[PBEsol] Pt₃Al (Pm3̄m): electronic DOS in a window of about ±0.4 eV centered on the Fermi energy = 0.581 states/eV per atom
[MS-PBEl] BaSr₂FeSn₂O₉ (P3̄m1): electronic DOS in a window of about ±0.4 eV centered on the Fermi energy = 0.165 states/eV per atom, degree of spin polarisation around EF = -20.66 %, maximum local spin moment = 2.543 μ_B
[rVV10] ZrPt5As (P4/mmm), neutral Zr vacancy, 28-atom cell: electronic DOS in a window of about ±0.4 eV centered on the Fermi energy = 0.293 states/eV per atom
[r²SCAN+SOC] ZrRh₅P (P4/mmm), neutral interstitial H, 28-atom supercell: electronic DOS in a window of about ±0.4 eV centered on the Fermi energy = 0.630 states/eV per atom
[PBEsol] Nb3V8Mo (P3m1), Ti substituting for Nb (next to 4 Nb and 12 V), 1 in 9: electronic DOS in a window of about ±0.4 eV centered on the Fermi energy = 0.930 states/eV per atom
[r2SCAN] La₂Ir₄RhGe₃ (C222), Fe-on-Ir substitution (site 1 of 3), 1 out of 12: electronic DOS in a window of about ±0.4 eV centered on the Fermi energy = 0.571 states/eV per atom
[r²SCAN+rVV10] Sc4IrCo2 (R-3m), neutral Co vacancy, 28-atom cell: electronic DOS in a window of about ±0.4 eV centered on the Fermi energy = 0.581 states/eV per atom
[optB88-vdW] Ba₂AuSb (P4/mmm), neutral Sb interstitial, 32-atom supercell: electronic DOS in a window of about ±0.4 eV centered on the Fermi energy = 0.431 states/eV per atom